## α-Al₂O₃ in R3̄c, Fe interstitial (Feᵢ), total magnetic moment 0 μB for q = +2 and 1 μB for q = +1, metastable configuration at q = +1
DD-r2SCAN results
remark: the spin is unsure; a lower electronic state was found; a real capture probably passes through an excited state; such barriers missed their lab check, and real ones can be far lower
E_b (Marcus), electron capture, q = +2: 0.83 eV